Q: What does r2SCAN, with faces that a learned potential relaxed and DFT didn't give for CuNdO₂ [R3̄m]?
A: The nanoparticle formation energy ΔEf at a size of 5 nm, using slab models relaxed only with a machine-learned interatomic potential is -2.324 eV per atom.